Computed values

[ωB97M-V//ωB97X-D3(BJ)] gas-phase reaction WCl5 + SiH(OSiH3)3 → WHCl4 + SiCl(OSiH3)3, second reactant: a molecular model of a hydride; surface modeled: silica (remark: not checked against measurements; strong spin-orbit coupling is left out): Gibbs free energy of reaction at 200 °C and 1 bar = -39.8 kJ mol⁻¹, Gibbs free energy of reaction at 300 °C and 1 bar = -42.1 kJ mol⁻¹, Gibbs free energy of reaction at 400 °C and 1 bar = -44.2 kJ mol⁻¹